Simulation summary

According to RPBE on r2SCAN geometries, Ru diffusion via vacancies in cubic OsAl [No. 221] (on Os's site, paired with a vacancy of Os) (remark: not checked against measurements) has an impurity–vacancy binding energy (positive if attractive) of 0.03 eV.
At the LAK on r2SCAN geometries level, an O atom (bonded to 2 Ga and 1 Zn; 2.99 Å from the defect) at interstitial H (charge -1; as H on metal; nearest metals Zn at 1.7 Å, Zn at 1.8 Å, Ga at 3.1 Å, Zn at 3.1 Å and Ga at 3.2 Å) in amorphous InGaZnO_x (In/Ga/Zn molar ratio 3/2/1) (remark: such values missed their lab check; a learned potential made the glass; usually not the lowest form at this charge) shows a nuclear quadrupole coupling constant C_Q of ¹⁷O of 5.72 MHz.